Simulation summary

[GGA-PBEsol] clean (2 × 1) Si(001) surface, band of the Si-Si stretch of SiH2 bonded to Si (one mode per cell) at the reacting site after the step Si2H6(g) → Si2H5* + H* (at the two atoms of one dimer (bare Si and bare Ge)), computational cell 2.4 nm² in area (remark: not checked against measurements; the product may have lower forms): IR intensity per cell with the field normal to the surface = 1.0 km/mol